Formula; Symmetry; Theory; Result
cubic Hf₂SiN₄(311) slab; Fd3̄m; PBEsol; surface energy 1.52 J/m²
rhombohedral Mg₅Ni₂ZnSb₂Te₄; R3m; r2SCAN; formation energy -0.68 eV atom⁻¹